r²SCAN run on (11-20) Y₂ScAlO₆ surface in P-6m2, 3.5 Å slab finished: conduction band minimum below the vacuum level = 2.03 eV
SevenNet-l3i5 (machine-learned potential) run on Ca9SnGe2O3 in P-3m1 finished: bulk modulus B_0 = 61 GPa
HSE run on 3R-MoSSe, 2D sheet, 1 layer thick (remark: doubtful) finished: ionization potential (IP) = 6.44 eV
LDA (VWN) run on Ta₃Nb₂WC₆ in P-62m (remark: doubtful: it includes the strain energy of another functional's geometry) finished: mixing enthalpy with respect to P-6m2 TaNbC₂ and P-6m2 TaWC₂ = 13.38 meV/atom
GGA-PBEsol run on TiNiGe₂ in Pmn2₁ finished: atomic volume = 14.3 Å³ per atom
GGA-PBE run on TaMoN₂, (10-10) slab, around 8 Å in thickness finished: near-Fermi-level density of states (DOS, window half-width ≈ 0.2 eV) = 0.454 states/eV per atom
GGA-PBEsol run on (11-20) Al₅P₃N₂ surface in R3m, 5.4 Å slab (remark: doubtful: it includes the strain energy of another functional's geometry) finished: surface energy per unit area = 0.94 J m⁻²
HSE06@PBE run on Ga3NO3 in P63/m, (0001) surface, 6.2 Å film finished: calculated E_g (direct) = 3.011 eV